{"formula": "SrCuSbSe₃", "sg": "P2₁/m", "xc": "r²SCAN+rVV10", "EFG tensor eigenvalue V_zz for Sr [×10²¹ V/m²]": 1.79, "(V_xx − V_yy)/V_zz at the Sr site": 0.65, "magnitude of the Sr quadrupole coupling constant [MHz]": 13.2, "highest Sr NQR frequency [MHz]": 2.12, "EFG tensor eigenvalue V_zz for Cu [×10²¹ V/m²]": 1.93, "(V_xx − V_yy)/V_zz at the Cu site": 0.25}
{"formula": "Na₃Ca₂EuBiSb₂", "sg": "Amm2", "xc": "r²SCAN+rVV10", "magnitude of the Eu quadrupole coupling constant [MHz]": 229, "highest Eu NQR frequency [MHz]": 68.7, "EFG tensor eigenvalue V_zz for Bi [×10²¹ V/m²]": -28.8, "(V_xx − V_yy)/V_zz at the Bi site": 0.17, "magnitude of the Bi quadrupole coupling constant [MHz]": 294, "highest Bi NQR frequency [MHz]": 48.9}
{"formula": "ScRuRhGe", "sg": "F-43m", "xc": "r2SCAN", "elastic constant C11 [GPa]": 342, "elastic constant C12 [GPa]": 127, "elastic constant C44 [GPa]": 95.4}
{"formula": "RbLiMoO₄", "sg": "Cc", "xc": "r²SCAN + spin-orbit coupling", "spin splitting ΔE_VB [meV]": 0.00, "spin splitting of the conduction band [meV]": 22}
{"formula": "Np₂H₂SeS", "sg": "P3̄m1", "xc": "r2SCAN", "E_form [eV/atom]": -1.53}
{"formula": "Ce₃In", "sg": "Pm3̄m", "xc": "r2SCAN", "per-atom electron population of the occupied In(5p) states": 2.1, "occupied In 5p band center relative to the Fermi level [eV]": -1.25}
{"formula": "Ni₁₅O₁₆", "sg": "R3̄m", "xc": "r²SCAN+U", "d_NN(Ni–O) [Å]": 1.78}
{"formula": "Fe₃(O₂)₄(PO₄)₂", "sg": "P1̄", "xc": "r²SCAN+U+rVV10", "hole density-of-states effective mass [m_0]": 13, "effective valence band density of states (300 K) [cm⁻³]": 1.1e+21, "E(VB) − E(VB−1) in the spin channel of the valence-band maximum [eV]": 0.27}